Computed values

## Pd₃Ni (100) surface (space group I4/mmm, No. 139), d_slab = 5.7 Å
PBEsol results
surface energy: 2.00 J/m2

## Zr₂Ge (101̄0) surface (space group P6̄2m, No. 189), d_slab = 19.2 Å
SOGGA results
remark: doubtful: it includes the strain energy of another functional's geometry
surface energy: 2.12 J/m2

## Y₅Ir₄Ni (110) surface (space group P4/mmm, No. 123), d_slab = 4.7 Å
SevenNet-l3i5 (machine-learned potential) results
surface energy: 0.92 J/m2

## Sr₄S₃ (101̄1) surface (space group R3̄m, No. 166), d_slab = 7.3 Å
HSE06 results
remark: doubtful: it includes the strain energy of another functional's geometry
surface energy: 0.81 J/m2

## BaSr₃Pd (110) surface (space group Cmc2₁, No. 36), d_slab = 7.4 Å
HSE06 results
remark: doubtful: it includes the strain energy of another functional's geometry
surface energy: 0.47 J/m2

## CsVCl₆ (110) surface (space group F4̄3m, No. 216), d_slab = 17.7 Å
LDA results
remark: doubtful: it includes the strain energy of another functional's geometry
surface energy: 0.08 J/m2

## K₂HgTe₂ (010) surface (space group C2/m, No. 12), d_slab = 10.6 Å
MS-PBEl results
remark: doubtful: it includes the strain energy of another functional's geometry
surface energy: 0.08 J/m2

## Co₅Se₈ (001) surface (space group F4̄3m, No. 216), d_slab = 4.8 Å
PBEsol results
surface energy: 0.35 J/m2

## YScCu (110) surface (space group I4mm, No. 107), d_slab = 11.7 Å
r2SCAN+D3(BJ)-ATM results
surface energy: 1.27 J/m2

## ordered Hf₀.₅Ti₀.₅Ni (100) surface (space group P2₁/m, No. 11), d_slab = 9.5 Å
PBEsol results
surface energy: 1.90 J/m2

## BaIr₂In₅ (100) surface (space group Immm, No. 71), d_slab = 6.5 Å
HSE06 results
remark: doubtful: it includes the strain energy of another functional's geometry
surface energy: 0.90 J/m2

## PdNiZnIn (110) surface (space group F4̄3m, No. 216), d_slab = 4.3 Å
LDA results
remark: doubtful: it includes the strain energy of another functional's geometry
surface energy: 1.57 J/m2

## Au3AgSn3 (space group R-3), (0001) surface, 11.5 Å film
PBEsol results
surface energy: 0.43 J/m2

## Lu3Ru2Ge3 (space group Cmcm), (010) surface, 10.5 Å film
PET-OMAD-S (machine-learned potential) results
surface energy: 1.06 J/m2

## Ag2CdGeSe3Te (space group Cm), (010) surface, 4.2 Å film
HISS results
remark: doubtful: it includes the strain energy of another functional's geometry
surface energy: 0.41 J/m2

## R-Nb2O5 (space group C2/m), (010) surface, 9.6 Å film
HSE06 results
surface energy: 0.82 J/m2

## VNi₅ (100) surface (space group Cmmm, No. 65), d_slab = 5.2 Å
r²SCAN results
surface energy: 2.78 J/m2

## cubic BaSi₂ (001) surface, d_slab = 11.7 Å
PBEsol results
surface energy: 0.85 J/m2

## Nb₃WCN₃ (112̄0) surface (space group P3m1, No. 156), d_slab = 5.9 Å
HSE06 results
remark: doubtful: it includes the strain energy of another functional's geometry
surface energy: 3.44 J/m2

## Pt₃NiAl₅ (112̄0) surface (space group P3m1, No. 156), d_slab = 4.1 Å
HSE06 results
remark: doubtful: it includes the strain energy of another functional's geometry
surface energy: 1.38 J/m2

## V₄GaGeC₂ (112̄0) surface (space group P6̄m2, No. 187), d_slab = 5.9 Å
LDA results
remark: doubtful: it includes the strain energy of another functional's geometry
surface energy: 3.02 J/m2

## Mg2Cd3Se2Te3 (space group I-4m2), (100) surface, 8.9 Å film
PBEsol results
surface energy: 0.32 J/m2

## ScAu₃ (100) surface (space group Pmmn, No. 59), d_slab = 4.8 Å
PET-OMat-S (machine-learned potential) results
surface energy: 0.84 J/m2

## corundum-type In₂S₃ (112̄0) surface, d_slab = 13.1 Å
MACE-MPA-0 (machine-learned potential) results
surface energy: 0.40 J/m2